First-principles data

rhombohedral lithium indate in R-3m / PBE / heat of formation: -1.67 eV/atom
monoclinic TaPtS4 in P2/m / r²SCAN+rVV10 (remark: doubtful: it includes the strain energy of another functional's geometry) / heat of formation: -0.76 eV/atom
monoclinic NbZr3Si2Ge2 in Pm / PET-MAD-S 1.6 (machine-learned potential) / heat of formation: -0.81 eV/atom
Pb3HfZrTiO9 in P3m1 / PBEsol / heat of formation: -2.54 eV/atom